Q: What does r2SCAN+rVV10 give for the reaction C2H5* → H* + C2H4(g) (β-hydride elimination; the group's β H atom goes to a surface P atom that is bonded to its site) at two bonded surface atoms (In-C2H5 and bare P) on otherwise clean InP(111)A with the 2×2 reconstruction (1.80 nm² cell)?
A: The transition-state Bader charge of the reacting In atom is 0.96 e, the transition-state Bader charge of the reacting P atom is -0.56 e and the transition-state Bader charge of the reacting H atom is -0.08 e.

Q: What does r2SCAN+rVV10 give for the reaction CH3* + H* → CH2* + H2(g) (elimination from an adsorbed fragment; the group's H leaves with the other site's H) at two neighbouring top atoms (In-CH3 and In-H) on H-passivated InN(0001), except at the reaction site (H on three top atoms in four, 1.30 nm² cell)?
A: The transition-state Bader charge of the reacting In atom is 1.50 e and the transition-state Bader charge of the reacting C atom is -0.75 e.

Q: What does r2SCAN+rVV10 give for the reaction AsH3(g) → AsH2* + H* (dissociative adsorption; AsH2 goes to the In atom and H to the As atom) at two bonded surface atoms (bare In and bare As) on clean (110)-oriented InAs surface (1.57 nm² cell)?
A: The transition-state Bader charge of the reacting In atom is 0.79 e and the transition-state Bader charge of the reacting H atom is 0.00 e.